Calculated properties

According to rVV10, a sheet of W2SeTe3 (Pmc21) (1 layer) (remark: doubtful) has an electron affinity of 3.64 eV.
According to DFT (r2SCAN), a 2D sheet of Te₂As₂S has an electron affinity of 5.11 eV.
According to sX-LDA, a (11-20) film of ZnAlPS (about 13 Å thick (on the ordered crystal's own axes), with As for the outermost P) has an electron affinity of 4.18 eV.
According to SCAN+rVV10, the (110) surface plane of Tl₄InBr₅ (I4/m) (film thickness 14.6 Å) has an electron affinity of 2.89 eV.
According to DFT (PBEsol), the (001) surface plane of Pb₄SSe₂Te (C2/m) (film thickness 21.3 Å) has an electron affinity of 4.57 eV.
According to DFT (PBEsol), a (010)-oriented film of FrNa₂Bi (approximately 8 Å thick, indexed in the unit cell of the ordered structure) has an electron affinity of 2.57 eV.
At the hybrid DFT (HSE06) level, the (100) surface plane of YNiO₃ (yttrium nickelate) (Pnma) (film thickness 11.0 Å) (remark: doubtful) shows an electron affinity of 5.82 eV.
At the DFT (r2SCAN) level, the (001) surface plane of Rb₂TlBr₃ (Immm) (film thickness 14.3 Å) shows an electron affinity of 1.00 eV.